DFT results

r2SCAN+D3(BJ) gives a (110) slab of tetragonal GaLi2PTe (space group P4/mmm) (thickness t = 10.1 Å) (remark: doubtful: it includes the strain energy of another functional's geometry) a specific surface energy of 0.43 J m⁻².
rigid-ion Morse (force field) gives the (001) surface of ZrGeO4 (space group I41/a) (10.5 Å film) a specific surface energy of 1.44 J m⁻².
WC predicts that a (010) slab of monoclinic SnIn (space group C2/m) (thickness t = 5.1 Å) (remark: doubtful: it includes the strain energy of another functional's geometry) has a specific surface energy of 0.49 J m⁻².
LDA gives a (101) slab of TlSe-type thallium indium ditelluride (thickness t = 10.7 Å) a specific surface energy of 0.49 J m⁻².